{"compound": "bare Mo(110) surface", "system": "reaction [C4H7O]* + MoF6 → F* + [C4H7O]MoF5* at a full inhibitor layer of butanal (bound by butanal → C4H7O* + ½ H2; 5.9 per nm²), less one molecule per cell,, at a gas pressure of 10 Pa, in a 1.54 nm² simulation cell", "method": "transition-state theory on r2SCAN+rVV10", "remark": "not checked against measurements; from a constrained structure, not a true saddle; the adsorbed precursor is ionized, so this holds only at about one per cell; with estimated vibrations", "log10 of the attempt frequency for reaction from the adsorbed state in s⁻¹ at 400 °C": 12.3, "log10 of the forward rate constant from the adsorbed state (s⁻¹) at 400 °C": 8.5}
{"compound": "amorphous Al2O3 surface bearing 7.2 OH groups per nm²", "system": "reaction GaCl3 → GaCl2* + Cl* at a full inhibitor layer of aniline (bound by aniline + OH* → C6H6N* + H2O; 4.5 per nm²), less one molecule per cell,, at a gas pressure of 10 Pa, in a 1.11 nm² simulation cell", "method": "transition-state theory on r2SCAN+rVV10", "remark": "not checked against measurements; from a constrained structure, not a true saddle; one patch of a glass that a learned potential made; the slab has a lower form; the top may be a constrained point on the way into the layer; with estimated vibrations", "log10 of the attempt frequency for reaction from the adsorbed state in s⁻¹ at 250 °C": 13.5, "log10 of the forward rate constant from the adsorbed state (s⁻¹) at 250 °C": 10.0}
{"compound": "bare Cu(111)", "system": "reaction Mo(C6H6)2 → C12H11Mo* + H* (by C-H scission), 0.88 nm² cell, gas at 10 Pa", "method": "transition-state theory on r2SCAN+rVV10", "remark": "this method missed its lab check on sticking probabilities; a higher saddle may lie on the way", "log10 of the attempt frequency for reaction from the adsorbed state in s⁻¹ at 250 °C": 13.1}
{"compound": "amorphous HfO2 at an OH density of 6.7 per nm² with adsorbed Ru(chd)(CO)2*, formed by loss of CO from Ru(chd)(CO)3", "system": "reaction Ru(chd)(CO)2* + H2 → RuH(CO)2(chd·H)* (and then RuC8H10O2 leaves to the gas), at a gas pressure of 10 Pa, in a 1.19 nm² simulation cell", "method": "transition-state theory on r2SCAN+rVV10", "remark": "not checked against measurements; a higher saddle may lie on the way; a lower path may exist; one patch of a glass that a learned potential made", "log10 of the attempt frequency for reaction from the adsorbed state in s⁻¹ at 250 °C": 12.1, "log10 of the forward rate constant from the adsorbed state (s⁻¹) at 250 °C": 4.1}
{"compound": "bare Ru(0001) surface", "system": "reaction [C5H14NSi]* + Cu(hfac)2 → hfac* + [C5H14NSi]Cu(hfac)* (Cu(hfac)2 = bis(hexafluoroacetylacetonato)copper) at a full inhibitor layer of (dimethylamino)trimethylsilane (bound by SiMe3(NMe2) → SiC5H14N* + ½ H2; 1.9 per nm²), at a gas pressure of 10 Pa, in a 1.57 nm² simulation cell", "method": "transition-state theory on r2SCAN+rVV10", "remark": "not checked against measurements; from a constrained structure, not a true saddle; the adsorbed precursor is ionized, so this holds only at about one per cell; with estimated vibrations", "log10 of the attempt frequency for reaction from the adsorbed state in s⁻¹ at 250 °C": 10.6, "log10 of the forward rate constant from the adsorbed state (s⁻¹) at 250 °C": 4.4}
{"compound": "bare W(110) surface", "system": "reaction [C4H9S]* + WOCl4 → Cl* + [C4H9S]WOCl3 at a full inhibitor layer of butanethiol (bound by BuSH → C4H9S* + ½ H2; 6.1 per nm²), at a gas pressure of 10 Pa, in a 1.48 nm² simulation cell", "method": "transition-state theory on r2SCAN+rVV10", "remark": "not checked against measurements; from a constrained structure, not a true saddle; the adsorbed precursor is ionized, so this holds only at about one per cell; the top may be a constrained point on the way into the layer; with estimated vibrations", "log10 of the attempt frequency for reaction from the adsorbed state in s⁻¹ at 400 °C": 12.2, "log10 of the forward rate constant from the adsorbed state (s⁻¹) at 400 °C": -17.2}
{"compound": "bare (100) face of TiN", "system": "reaction AlHMe2 → C2H6Al* + H* (by C-H scission, on the surface's metal atoms; AlHMe2 = hydridodimethylaluminium) at a full inhibitor layer of aniline (bound by aniline → C6H6N* + ½ H2; 4.5 per nm²), less one molecule per cell,, at a gas pressure of 10 Pa, in a 1.78 nm² simulation cell", "method": "transition-state theory on r2SCAN+rVV10", "remark": "not checked against measurements; with estimated vibrations", "log10 of the attempt frequency for reaction from the adsorbed state in s⁻¹ at 250 °C": 13.2, "log10 of the forward rate constant from the adsorbed state (s⁻¹) at 250 °C": -9.4}
{"compound": "native cobalt oxide, modelled as wurtzite CoO(0001) with 5.7 bridging OH/nm²", "system": "reaction O-[C6H11]* + Ru(EtCp)2 → O-Ru(EtCp)* + [C6H11]EtCp* (Ru(EtCp)2 = bis(ethylcyclopentadienyl)ruthenium) at a full inhibitor layer of 3-hexyne (bound by hexyne + H* → C6H11*; 2.8 per nm²), less one molecule per cell,, at a gas pressure of 10 Pa, in a 1.40 nm² simulation cell", "method": "transition-state theory on r2SCAN+rVV10", "remark": "not checked against measurements; a higher saddle may lie on the way; an unconfirmed saddle; with estimated vibrations", "log10 of the attempt frequency for reaction from the adsorbed state in s⁻¹ at 250 °C": 12.1, "log10 of the forward rate constant from the adsorbed state (s⁻¹) at 250 °C": -19.7}
{"compound": "chlorine-functionalized SiO2(101) in the α-cristobalite phase with 4.9 Cl per nm²", "system": "reaction MoOCl4 → MoOCl4* (with its Mo=O added across a bond of the surface's Si, which opens), at a gas pressure of 10 Pa, in a 1.63 nm² simulation cell", "method": "transition-state theory on r2SCAN+rVV10", "remark": "this method missed its lab check on sticking probabilities; with estimated vibrations", "log10 of the attempt frequency for reaction from the adsorbed state in s⁻¹ at 250 °C": 11.4, "log10 of the forward rate constant from the adsorbed state (s⁻¹) at 250 °C": -9.8}
{"compound": "amorphous Ta2O5 surface bearing 4.7 OH groups per nm²", "system": "reaction O-H* + MoCl5 → O-MoCl4* + HCl at a full inhibitor layer of acetylacetone (enol) (bound by Hacac + OH* → C5H7O2* + H2O; 3.1 per nm²), at a gas pressure of 10 Pa, in a 1.27 nm² simulation cell", "method": "transition-state theory on r2SCAN+rVV10", "remark": "not checked against measurements; one patch of a glass that a learned potential made; the slab has a lower form; with estimated vibrations", "log10 of the attempt frequency for reaction from the adsorbed state in s⁻¹ at 400 °C": 13.2}
{"compound": "hydroxylated monoclinic ZrO2(-111), with 4.5 bridging OH per nm², carrying the product of Ru(dmbd)(CO)3 → Ru(dmbd)(CO)2* + CO", "system": "reaction Ru(dmbd)(CO)2* + H2 → RuH(CO)2(dmbd·H)*, at a gas pressure of 10 Pa, in a 1.33 nm² simulation cell", "method": "transition-state theory on r2SCAN+rVV10", "remark": "not checked against measurements; an unconfirmed saddle; with estimated vibrations", "log10 of the attempt frequency for reaction from the adsorbed state in s⁻¹ at 250 °C": 12.8, "log10 of the forward rate constant from the adsorbed state (s⁻¹) at 250 °C": 0.0}
{"compound": "bare Co(0001) surface", "system": "reaction CoCp(CO)2 → Co(CO)2* + C5H5* (CoCp(CO)2 = dicarbonyl(cyclopentadienyl)cobalt) at a full inhibitor layer of (dimethylamino)trimethylsilane (bound by SiMe3(NMe2) → SiC5H14N* + ½ H2; 2.0 per nm²), less one molecule per cell,, at a gas pressure of 10 Pa, in a 1.47 nm² simulation cell", "method": "transition-state theory on r2SCAN+rVV10", "remark": "not checked against measurements; from a constrained structure, not a true saddle; other bonds change too; with estimated vibrations", "log10 of the attempt frequency for reaction from the adsorbed state in s⁻¹ at 250 °C": 13.1, "log10 of the forward rate constant from the adsorbed state (s⁻¹) at 250 °C": 3.4}